Crystal  System  Method  Remark  Result
amorphous SiO2 with 4.1 Si-CH3 per nm²  one impact of a neutral 35 eV Ar atom, incident along the normal, aimed at a point 0.1 Å from the middle of the widest gap between the top atoms, on a line that passes 1.83 Å from O 1.7 Å below the top and 1.53 Å from O 2.5 Å below the top, slab at 0 K, depths below the host's highest atom, negative above it  r²SCAN molecular dynamics  one trajectory, not a mean; a learned potential made the glass  distance of the incident particle from the nearest target atom 31.8 fs into the simulation 1.94 Å; distance of the incident particle from the nearest target atom 37.8 fs into the simulation 1.64 Å; distance of the incident particle from the nearest target atom 135.5 fs into the simulation 2.46 Å; distance of the incident particle from the nearest target atom 299 fs into the simulation 2.63 Å; distance of the incident particle from the nearest target atom 456.5 fs into the simulation 2.71 Å; distance of the incident particle from the nearest target atom 665 fs into the simulation 3.36 Å
(2×1)-reconstructed silicon (100) surface with one bromine atom bonded to each dimer atom  one impact of a neutral 25 eV Ar atom, normal incidence, aimed at a point 0.1 Å from the middle of the widest gap between the top atoms, trajectory passing 1.90 Å from a Si atom 1.2 Å below the top and 0.15 Å from a Si atom 2.5 Å below the top, slab at 0 K, depth measured down from the host's highest atom, negative above it  r²SCAN molecular dynamics  one trajectory, not a mean  distance of the incident particle from the nearest target atom 1.2 fs into the simulation 3.89 Å; distance of the incident particle from the nearest target atom 7.1 fs into the simulation 3.43 Å; distance of the incident particle from the nearest target atom 13 fs into the simulation 3.04 Å; distance of the incident particle from the nearest target atom 19 fs into the simulation 2.76 Å; distance of the incident particle from the nearest target atom 25.1 fs into the simulation 2.62 Å; distance of the incident particle from the nearest target atom 31.4 fs into the simulation 2.66 Å